Computed values

We ran r2SCAN on GaV3Ta2 in R-3m and found that its permittivity at 633 nm (ε1) is -0.33 and its permittivity at 633 nm (ε2) is 28. When Bi2CuIrO8 in Cmmm is calculated with r2SCAN, the site moments (Cu) is 0.55 μB and the site moments (Ir) is 0.61 μB. When C21H15FO2 in P2_1 is calculated with r2SCAN+rVV10, the nearest neighbours (C–H) is 1.08 Å, the nearest neighbours (C–O) is 1.22 Å, the nearest neighbours (C–F) is 1.35 Å and the nearest neighbours (C–C) is 1.38 Å. We ran r2SCAN on CoFe4 in R-3m and found that its mean Bader basin volume (Fe) is 11.4 Å³ and its mean Bader basin volume (Co) is 12.0 Å³. We ran r2SCAN on Ti3TaMn2 in P4/mmm and found that its colour CIELAB (L*) is 77, its colour CIELAB (a*) is 1, its colour CIELAB (b*) is -1 and its colour CIELAB (C*) is 2. We ran r2SCAN+rVV10 on AgSbS in Pnma and found that its electron density of states mass is 1.7 m_e, its effective density of conduction states at 300 K is 5.8e+19 per cm³, its distance to the next conduction band is 0.00 eV, its hole mass is 0.35 m_e, its hole density of states mass is 0.45 m_e and its effective density of valence states at 300 K is 7.6e+18 per cm³. When YCeLiS4 in Imma is calculated with r2SCAN+rVV10, the distance to the next valence band is 0.03 eV. When BiAgCaSr in F-43m is calculated with r2SCAN+rVV10, the mean Bader charge (Sr) is 1.33 e, the mean Bader charge (Ca) is 1.37 e, the mean Bader charge (Ag) is -1.03 e and the mean Bader charge (Bi) is -1.66 e. When In4Mg2Ca in I4/mmm is calculated with r2SCAN, the wavelength (dip in reflectance) is 670 nm and the reflectance (dip in reflectance) is 68 %. We ran r2SCAN on Rb3AgPb2F9 in P-3m1 and found that its electrons per atom (filled shells, Pb 6p) is 0.7, its band centre from the Fermi level (filled shells, Pb 6p) is -4.84 eV, its electrons per atom (filled shells, F 2p) is 5.7 and its band centre from the Fermi level (filled shells, F 2p) is -3.95 eV. When Sn3CuIr4La2 in P-4m2 is calculated with r2SCAN, the electrons per atom (filled shells, La 5d) is 2.0, the band centre from the Fermi level (filled shells, La 5d) is -2.68 eV, the electrons per atom (filled shells, La 4f) is 0.2, the band centre from the Fermi level (filled shells, La 4f) is -1.81 eV, the electrons per atom (filled shells, Ir 5d) is 8.2 and the band centre from the Fermi level (filled shells, Ir 5d) is -2.52 eV. We ran r2SCAN on FeTiB3 in Cmcm (remark: metallic, and in good metals electrons carry most of the heat) and found that its bulk over shear modulus is 1.08, its longitudinal sound speed is 9.93 km/s, its transverse sound speed is 6.39 km/s, its mean sound speed is 7.02 km/s, its Debye temperature is 1029 K and its minimum lattice thermal conductivity is 3.1 W/(m K).